First-principles data

Within GW (G0W0@HSE06), monoclinic AlGa3Se4Te2 (Cm) is found to have a theoretical energy band gap of 2.22 eV.
tetragonal BaLa2Ag (P4mm) was studied in DFT-PBEsol, where its K_0 equals 25 GPa.
Within MACE-MPA-0 (machine-learned potential), tetragonal FeIr2Mg3 (P4/mmm) (remark: not the ground state; without LO-TO splitting) is found to have a highest-frequency Γ mode without LO–TO splitting of 323 cm^-1.
tetragonal InScB2N4 (I-42m) was studied in BEEF-vdW, where its V/N equals 9.9 Å^3/atom.
tetragonal Zr6Zn4InSn (I4/mmm) was studied in optB86b-vdW (remark: doubtful: it includes the strain energy of another functional's geometry), where its formation energy equals -0.32 eV/atom.
tetragonal KCd2InSe4 (I-42m) was studied in DFT-PBEsol (remark: doubtful: it relaxed to a cell whose proportions differ from the given one's by over 8%), where its K_0 equals 31 GPa.
trigonal Ga2AlN2P (P3m1) (under biaxial strain of +2% in the (11-20) plane, other dimensions fixed) was studied in LAK, where its density of states N(E) averaged over approximately E_F ± 0.2 eV equals 0.049 states/eV per atom.
Within DFT-PBEsol, cubic Ag7Pt (Fm-3m) is found to have a formation energy of -0.01 eV/atom.